DFT results

Task: estimate the r2SCAN on r2SCAN+rVV10 geometries result for a free-standing (110) slab of tetragonal (P42/nmc) HfO<sub>2</sub> with 2 cation layers (hkl in the 3.6 × 3.6 × 5.2 Å cell setting, 2 H<sub>2</sub>O/26 Å² adsorbed on each face) (remark: the same calculation in r2SCAN+rVV10 missed its lab check).
Answer: surface energy (mean of both faces, relative to the crystal and free H2O at 0 K) -0.27 J/m²

Task: estimate the one-shot HSE06 on r2SCAN+rVV10 orbitals and geometries result for a freestanding (010)-oriented Hf<sub>0.5</sub>Zr<sub>0.5</sub>O<sub>2</sub> thin film 6 cation layers thick, cut from the ferroelectric orthorhombic Pca2_1 phase (spontaneous polarization along c, Hf and Zr on alternating atomic planes, substitutional NH on O sites at 2 per 27 Å² of each surface) (remark: not checked against measurements).
Answer: surface energy (mean of both faces, relative to the crystal and free NH3 and H2O at 0 K) 2.83 J/m², energy relative to the bulk monoclinic (P21/c) phase and free NH3 and H2O at 0 K 848.2 meV per cation, energy of the crystal that it was cut from relative to the bulk monoclinic (P21/c) phase 66.1 meV per cation and energy change from the bare film (per O replaced by NH, taking up NH3 and giving off H2O, negative if favorable) 0.827 eV